Q: What does r2SCAN give for an O atom (bonded to 2 In and 2 Zn; 3.93 Å from the defect) at interstitial H (charge +1; as a hydroxyl; nearest metals Zn at 2.5 Å, Ga at 2.6 Å, Zn at 2.6 Å, In at 2.6 Å and In at 2.8 Å) in underdense amorphous InGaZnO4 of density 4.75 g/cm³ (remark: not checked against measurements; a learned potential made the glass; without the cell's charged background, about 0.2 eV higher per unit of positive charge; with the core hole its sign may differ)?
A: The initial-state oxygen 1s core-electron binding energy minus its mean value in the film without defects is 0.07 eV and the O 1s binding energy shift in the initial-state approximation, relative to the same atom without the defect is 0.18 eV.